Calculated properties

Task: estimate the r²SCAN result for the 12 non-hydroxyl O atoms (those within 4 Å of the defect) at interstitial H (charge +1; as a hydroxyl; nearest metals Zn at 2.5 Å, Ga at 2.5 Å, In at 2.6 Å, In at 3.4 Å and In at 3.4 Å) in glassy InGaZnO4 (remark: not checked against measurements; a learned potential made the glass; without the cell's charged background, about 0.2 eV higher per unit of positive charge).
Answer: site-averaged initial-state O 1s CLBE shift relative to the same sites without the defect 0.14 eV

Q: What does r²SCAN give for a Zn atom (bonded to 4 O; 3.94 Å from the defect) at interstitial H (charge -1; as H on metal; nearest metals Zn at 1.6 Å, Zn at 1.7 Å, Zn at 2.2 Å, Zn at 2.8 Å and Zn at 3.2 Å) in amorphous Ga-Zn oxide (Ga:Zn = 1:5) (remark: such values missed their lab check; a learned potential made the glass; usually not the lowest form at this charge; includes a lasting rearrangement of the glass)?
A: The C_Q (e²qQ/h) of ⁶⁷Zn is 13.6 MHz and the ηQ is 0.55.

Q: What does RPBE//rev-vdW-DF2 give for IrO2 adsorbed on Ir(111) (remark: the same calculation in rev-vdW-DF2 missed its lab check on binding energies)?
A: The harmonic ΔG_ads at 200 °C, 10 Pa is -1.74 eV, the harmonic ΔG_ads at 300 °C, 10 Pa is -1.46 eV and the harmonic ΔG_ads at 400 °C, 10 Pa is -1.19 eV.

Task: estimate the transition-state theory on HSE06-D3(BJ)//r2SCAN+rVV10 result for the reaction PH2* → PH* + H* (decomposition of an adsorbed fragment; the group's H moves to a surface Si atom that is two bonds from its site, and its P atom bonds to a surface Ge atom that is two bonds from its site) at the two atoms of one dimer (Si-PH2 and Si-H) on otherwise uncovered Si0.5Ge0.5(001)-2×1, commensurate with the silicon lattice at −2.0% strain (in-plane supercell area 2.36 nm²) (remark: r2SCAN+rVV10 missed its lab check on barriers; a state with two lone dangling bonds may have a lower, spin-polarized form; one random arrangement of the alloy; the reference surface relaxed to a lower form).
Answer: log10(k/s⁻¹) at 400 °C 5.1, log10(k/s⁻¹) at 600 °C 6.8, log10(k/s⁻¹) at 800 °C 7.9 and log10(k/s⁻¹) at 1000 °C 8.7

Q: What does r²SCAN give for h-BN-like Ga0.75Sc0.25N with 12.5% Y substitution on the cation sublattice, layers constrained to be planar (stress-free, Ga30Sc12Y6N48 SQS supercell, one configuration) (remark: the same calculation in HSE06 missed its lab check)?
A: The calculated VBM–CBM gap (counting any defect levels) is 1.80 eV.

Q: What does HSE give for Zr on Ga's site next to a vacancy of Ga in β-Ga2O3 (C2/m) (in the lowest form on its migration path) (remark: depends on the cell's size; a rival form or path lies close; not checked against measurements)?
A: The relaxation volume of the defect with charge -2, electron chemical potential at the VBM is 9.8 Å3 and the V_rel (q = -2, EF = CBM) is -5.1 Å3.

Q: What does RPBE//rev-vdW-DF2 give for tetragonal Zr2Si (No. 140) (remark: not checked against measurements)?
A: The temperature-dependent free energy of formation evaluated at 200 °C in the harmonic approximation is -0.750 eV per atom, the temperature-dependent free energy of formation evaluated at 300 °C in the harmonic approximation is -0.745 eV per atom and the temperature-dependent free energy of formation evaluated at 400 °C in the harmonic approximation is -0.739 eV per atom.

Task: estimate the HSE06 ΔSCF on r2SCAN+rVV10 geometries result for an F atom (in F5W; bonded to W; 2.6 Å above the adsorbate-free surface's top heavy atom; one of 2 alike) of reacted WF6 (split into F5W (on O and Zr) and F (on Zr)) on clean monoclinic ZrO2(-111) slab (adsorption density 0.75 nm⁻²) (remark: its lab check passed, but had no case like this; other products may be lower).
Answer: F 1s BE (vs. E_vac of the adsorbate-free surface, one-point calibration to experiment) 689.75 eV

Q: What does rev-vdW-DF2 give for the reaction MoO2Cl2* → MoOCl2* + O* on Mo(110) precovered with 5.3 Cl per nm² (1.12 nm² cell) (remark: the layer rearranges into a higher form than its reference, and a lower one may exist)?
A: The dTS(Mo-O), breaking bond is 2.75 angstrom, the abs(ν_imag) at the TS, rigid slab is 44 cm^-1, the net Bader charge of the adsorbate at the transition state is -1.96 e and the ZPVE correction to the forward barrier height is -0.01 eV.

Task: estimate the PBE0-D3(BJ)//ωB97X-D3(BJ) result for the Cl-loss channel forming BiO⁻ in DEA to gaseous BiOCl (remark: not checked against measurements).
Answer: thermochemical onset at 0 K 1.58 eV

Task: estimate the r2SCAN+rVV10 result for hexafluorobutadiene adsorbed on α-cristobalite SiO2(101) with 4.9 single silanols per nm² (adsorbed without dissociation, 0.61/nm²).
Answer: Bader charge on the adsorbate (net, positive for electron loss) -0.02 e and vacuum energy level shift on adsorption -0.10 eV

Q: What does optB88-vdW//rev-vdW-DF2 give for CCHC(O)CHCCHC/Ru(0001) (remark: the same calculation in rev-vdW-DF2 missed its lab check)?
A: The formation energy referenced to gas-phase CH4, H2O and H2 is 6.73 eV.